DFT results

1. In₄P₂AsSb (P-4m2, #115): MACE-MPA-0 (machine-learned potential) (remark: without LO-TO splitting) highest Γ-point phonon frequency 296 cm⁻¹